formula, symmetry, case, method, remark, result
OsAl, Pm-3m, "free-standing 2.97 nm thick (110) film, 14 atomic layers, 300 K, current along [1-10]", PBEsol on rescaled r2SCAN geometries, not checked against measurements, Sharvin conductance per unit width with EF shifted by -0.2 eV 38.8 G₀/nm; Sharvin conductance per unit width with EF shifted by -0.1 eV 38.2 G₀/nm; Sharvin conductance per unit width with EF shifted by +0.1 eV 35.9 G₀/nm; Sharvin conductance per unit width with EF shifted by +0.2 eV 33.1 G₀/nm
Al3Pt2, "P-3m1, #164", "substrate-free layer, 0.42 nm thick, parallel to the (01-12) plane, 6 atomic layers, 300 K, current along [01-1-1]", PBEsol on rescaled r2SCAN geometries, not checked against measurements, Sharvin conductance per unit width with EF shifted by -0.2 eV 2.63 G₀/nm; Sharvin conductance per unit width with EF shifted by -0.1 eV 2.78 G₀/nm; Sharvin conductance per unit width with EF shifted by +0.1 eV 3.00 G₀/nm; Sharvin conductance per unit width with EF shifted by +0.2 eV 2.59 G₀/nm
NbSi2, "P6222, #180", "substrate-free layer, 1.2 nm thick, parallel to the (10-10) plane, 17 atomic layers, both faces Si-terminated and cut 0.66 Å above the next Si layer, 300 K, current along [0001]", r²SCAN, not checked against measurements, width-normalised Sharvin conductance GSh/W 5.00 G₀/nm; G_ballistic/A 0.322 ×10¹⁵ S/m²; ballistic conductance per unit area relative to bulk 0.954; conductivity relative to bulk at the same constant relaxation time 0.385
Al2Cu, "I4/mcm, #140", "substrate-free layer, 0.99 nm thick, parallel to the (110) plane, 9 atomic layers, both faces Al-terminated and cut 1.35 Å above the next Al layer, with 4.9 Cl atoms/nm² adsorbed in an ordered layer on the top face, 300 K, current along [1-1-1]", PBEsol on rescaled r2SCAN geometries, not checked against measurements, width-normalised Sharvin conductance GSh/W 7.18 G₀/nm; G_ballistic/A 0.561 ×10¹⁵ S/m²; ballistic conductance per unit area relative to bulk 0.571; conductivity relative to bulk at the same constant relaxation time 0.376; ballistic conductance relative to the clean film along the same crystal direction 0.579
TiSi2, "Fddd, #70", "substrate-free layer, 1.24 nm thick, parallel to the (111) plane, with a the shortest axis and c the longest, 20 atomic layers, both faces Si-terminated and cut 0.28 Å above the next Si layer, with 4.4 O atoms/nm² adsorbed in an ordered layer on the top face, 300 K, current along [10-1]", RPBE on rescaled r2SCAN geometries, not checked against measurements; partly reconstructed from the ideal cut, width-normalised Sharvin conductance GSh/W 5.74 G₀/nm; G_ballistic/A 0.355 ×10¹⁵ S/m²; ballistic conductance per unit area relative to bulk 0.617; conductivity relative to bulk at the same constant relaxation time 0.317
Al3Hf, I4/mmm, "free-standing 0.66 nm thick (001) film, D022 structure, 3 atomic layers, both faces Al-terminated, 300 K, current along [110]", r²SCAN, not checked against measurements, Sharvin conductance per unit width with EF shifted by -0.2 eV 3.59 G₀/nm; Sharvin conductance per unit width with EF shifted by -0.1 eV 3.89 G₀/nm; Sharvin conductance per unit width with EF shifted by +0.1 eV 6.25 G₀/nm; Sharvin conductance per unit width with EF shifted by +0.2 eV 6.26 G₀/nm
CoSi, "P213, #198", "substrate-free layer, 0.76 nm thick, parallel to the (111) plane, 12 atomic layers, unlike faces with the top one Co-terminated and cut 0.71 Å above the next Si layer, with 3 Cl atoms/nm² adsorbed in an ordered layer on the top face, 300 K, current along [10-1]", r²SCAN, "not checked against measurements; magnetic here, unlike the bulk, perhaps spuriously; functionals differ widely on its moments", Sharvin conductance per unit width with EF shifted by -0.2 eV 1.54 G₀/nm; Sharvin conductance per unit width with EF shifted by -0.1 eV 1.41 G₀/nm; Sharvin conductance per unit width with EF shifted by +0.1 eV 1.71 G₀/nm; Sharvin conductance per unit width with EF shifted by +0.2 eV 2.49 G₀/nm
AlRu, "Pm-3m, #221", "substrate-free layer, 4.01 nm thick, parallel to the (110) plane, 19 atomic layers, 300 K, current along [1-10]", PBEsol on rescaled r2SCAN geometries, not checked against measurements; a slightly lower magnetic state may exist, Sharvin conductance per unit width with EF shifted by -0.2 eV 53.8 G₀/nm; Sharvin conductance per unit width with EF shifted by -0.1 eV 52.4 G₀/nm; Sharvin conductance per unit width with EF shifted by +0.1 eV 46.1 G₀/nm; Sharvin conductance per unit width with EF shifted by +0.2 eV 39.5 G₀/nm
Pt2Si, I4/mmm, "free-standing 1.29 nm thick (001) film, 9 atomic layers, both faces Si-terminated, 300 K, current along [110]", PBEsol + non-self-consistent spin-orbit coupling on rescaled r2SCAN geometries, not checked against measurements, width-normalised Sharvin conductance GSh/W 7.17 G₀/nm; G_ballistic/A 0.432 ×10¹⁵ S/m²; ballistic conductance per unit area relative to bulk 0.838; conductivity relative to bulk at the same constant relaxation time 0.486
OsSi, "Pm-3m, #221", "substrate-free layer, 3.95 nm thick, parallel to the (110) plane, 19 atomic layers, 300 K, current along [1-10]", RPBE on rescaled r2SCAN geometries, not checked against measurements, width-normalised Sharvin conductance GSh/W 19.8 G₀/nm; G_ballistic/A 0.384 ×10¹⁵ S/m²; ballistic conductance per unit area relative to bulk 0.800; conductivity relative to bulk at the same constant relaxation time 0.547
AlCu3, "Pmmn, #59", "substrate-free layer, 1.34 nm thick, parallel to the (001) plane, with the a axis shorter than b, 12 atomic layers, both faces Al/Cu-terminated and cut 0.77 Å above the next Cu layer, 300 K, current along [010]", PBEsol on rescaled r2SCAN geometries, not checked against measurements, width-normalised Sharvin conductance GSh/W 13.4 G₀/nm; G_ballistic/A 0.774 ×10¹⁵ S/m²; ballistic conductance per unit area relative to bulk 0.806; conductivity relative to bulk at the same constant relaxation time 0.719
NbAs, "I41md, #109", "substrate-free layer, 4.12 nm thick, parallel to the (001) plane, 28 atomic layers, unlike faces with the top one Nb-terminated, 300 K, current along the more conductive in-plane <100> axis", r²SCAN, "not checked against measurements; magnetic here, unlike the bulk, perhaps spuriously; very sensitive to the Fermi level", width-normalised Sharvin conductance GSh/W 7.09 G₀/nm; G_ballistic/A 0.133 ×10¹⁵ S/m²; ballistic conductance per unit area relative to bulk 2.64; conductivity relative to bulk at the same constant relaxation time 2.12; G↑/(G↑ + G↓) in the ballistic limit (↑ = majority spin) 50 %
Ta2Si, "I4/mcm, #140", "substrate-free layer, 1.6 nm thick, parallel to the (110) plane, 15 atomic layers, both faces Ta-terminated and cut 0.75 Å above the next Si layer, 300 K, current along [001]", RPBE on rescaled r2SCAN geometries, not checked against measurements, width-normalised Sharvin conductance GSh/W 12.8 G₀/nm; G_ballistic/A 0.617 ×10¹⁵ S/m²; ballistic conductance per unit area relative to bulk 1.24; conductivity relative to bulk at the same constant relaxation time 1.08
ZrAl3, "I4/mmm, #139", "substrate-free layer, 1.08 nm thick, parallel to the (001) plane, D023 structure, 7 atomic layers, both faces Al-terminated and cut 2.14 Å above the next Al/Zr layer, 300 K, current along [110]", r²SCAN, not checked against measurements, width-normalised Sharvin conductance GSh/W 7.76 G₀/nm; G_ballistic/A 0.559 ×10¹⁵ S/m²; ballistic conductance per unit area relative to bulk 1.30; conductivity relative to bulk at the same constant relaxation time 1.19
Al3Ru2, "I4/mmm, #139", "substrate-free layer, 2.14 nm thick, parallel to the (001) plane, 15 atomic layers, both faces Al-terminated and cut 1.26 Å above the next Ru layer, 300 K, current along [110]", PBEsol + non-self-consistent spin-orbit coupling on rescaled r2SCAN geometries, not checked against measurements, Sharvin conductance per unit width with EF shifted by -0.2 eV 16.3 G₀/nm; Sharvin conductance per unit width with EF shifted by -0.1 eV 14.7 G₀/nm; Sharvin conductance per unit width with EF shifted by +0.1 eV 12.6 G₀/nm; Sharvin conductance per unit width with EF shifted by +0.2 eV 11.6 G₀/nm
ScAl2, "Fd-3m, #227", "substrate-free layer, 2.84 nm thick, parallel to the (111) plane, 25 atomic layers, both faces Al-terminated and cut 1.64 Å above the next Sc layer, 300 K, current along [10-1]", RPBE on rescaled r2SCAN geometries, not checked against measurements, width-normalised Sharvin conductance GSh/W 15.5 G₀/nm; G_ballistic/A 0.419 ×10¹⁵ S/m²; ballistic conductance per unit area relative to bulk 0.785; conductivity relative to bulk at the same constant relaxation time 0.633
Al3Pd2, "P-3m1, #164", "substrate-free layer, 1.05 nm thick, parallel to the (11-20) plane, 5 atomic layers, 300 K, current along [0001]", r²SCAN, not checked against measurements, width-normalised Sharvin conductance GSh/W 6.18 G₀/nm; G_ballistic/A 0.454 ×10¹⁵ S/m²; ballistic conductance per unit area relative to bulk 1.04; conductivity relative to bulk at the same constant relaxation time 0.820
Ru, "P63/mmc, #194", "substrate-free layer, 0.68 nm thick, parallel to the (11-20) plane, 5 atomic layers, with 5 Cl atoms/nm² adsorbed in an ordered layer on the top face, 300 K, current along [1-100]", PBEsol on rescaled r2SCAN geometries, not checked against measurements; functionals differ widely on its moments, width-normalised Sharvin conductance GSh/W 5.76 G₀/nm; G_ballistic/A 0.663 ×10¹⁵ S/m²; ballistic conductance per unit area relative to bulk 0.468; conductivity relative to bulk at the same constant relaxation time 0.152; ballistic conductance relative to the clean film along the same crystal direction 0.807
MoSi2, I4/mmm, "free-standing 1.19 nm thick (101) film, 12 atomic layers, both faces Si-terminated and cut 0.99 Å above the next Mo layer, with 7.4 N atoms/nm² adsorbed in an ordered layer on the top face, 300 K, current along [010]", PBEsol on rescaled r2SCAN geometries, not checked against measurements; partly reconstructed from the ideal cut, width-normalised Sharvin conductance GSh/W 5.46 G₀/nm; G_ballistic/A 0.357 ×10¹⁵ S/m²; ballistic conductance per unit area relative to bulk 3.04; conductivity relative to bulk at the same constant relaxation time 1.44; ballistic conductance relative to the clean film along the same crystal direction 0.720
TiAl3, "I4/mmm, #139", "substrate-free layer, 2.88 nm thick, parallel to the (101) plane, D022 structure, 33 atomic layers, both faces Al-terminated and cut 0.87 Å above the next Al layer, 300 K, current along [1-1-1]", r²SCAN, not checked against measurements, Sharvin conductance per unit width with EF shifted by -0.2 eV 19.2 G₀/nm; Sharvin conductance per unit width with EF shifted by -0.1 eV 17.3 G₀/nm; Sharvin conductance per unit width with EF shifted by +0.1 eV 14.0 G₀/nm; Sharvin conductance per unit width with EF shifted by +0.2 eV 11.8 G₀/nm
WSi2, "I4/mmm, #139", "substrate-free layer, 1.14 nm thick, parallel to the (110) plane, 5 atomic layers, with 5.6 O atoms/nm² adsorbed in an ordered layer on the top face, 300 K, current along [1-1-1]", r²SCAN, not checked against measurements, width-normalised Sharvin conductance GSh/W 5.19 G₀/nm; G_ballistic/A 0.354 ×10¹⁵ S/m²; ballistic conductance per unit area relative to bulk 2.32; conductivity relative to bulk at the same constant relaxation time 0.913; ballistic conductance relative to the clean film along the same crystal direction 0.879
Pd2Si, P-62m, "free-standing 0.32 nm thick (11-20) film, 5 atomic layers, unlike faces with the top one Pd-terminated and cut 0.44 Å above the next Pd layer, 300 K, current along [1-100]", PBEsol on rescaled r2SCAN geometries, not checked against measurements, Sharvin conductance per unit width with EF shifted by -0.1 eV 1.35 G₀/nm
Ta2N, P-3m1, "free-standing 0.49 nm thick (0001) film, 3 atomic layers, both faces Ta-terminated and cut 1.26 Å above the next N layer, 300 K, current along [11-20]", r²SCAN, not checked against measurements, Sharvin conductance per unit width with EF shifted by -0.2 eV 5.11 G₀/nm; Sharvin conductance per unit width with EF shifted by -0.1 eV 5.52 G₀/nm; Sharvin conductance per unit width with EF shifted by +0.1 eV 6.21 G₀/nm; Sharvin conductance per unit width with EF shifted by +0.2 eV 6.34 G₀/nm
Pt, "Fm-3m, #225", "substrate-free layer, 1.13 nm thick, parallel to the (111) plane, 5 atomic layers, with 7.5 H atoms/nm² adsorbed in an ordered layer on the top face, 300 K, current along [1-21]", PBEsol, not checked against measurements, width-normalised Sharvin conductance GSh/W 25.2 G₀/nm; G_ballistic/A 1.73 ×10¹⁵ S/m²; ballistic conductance per unit area relative to bulk 0.798; conductivity relative to bulk at the same constant relaxation time 0.560; ballistic conductance relative to the clean film along the same crystal direction 0.920